Calculated properties

With r2SCAN, we obtain for an O atom (bonded to 1 Ga and 2 Zn; 2.93 Å from the defect) at interstitial H (charge -1; as H on metal; nearest metals Zn at 1.6 Å, In at 2.0 Å, Zn at 2.5 Å, Zn at 2.5 Å and Ga at 3.0 Å) in InGaZnO4 with an amorphous structure (remark: such values missed their lab check; a learned potential made the glass; usually not the lowest form at this charge; the sign means little, as η is near 1) a nuclear quadrupole coupling constant C_Q of ¹⁷O of -3.49 MHz and an EFG asymmetry parameter η of 0.98.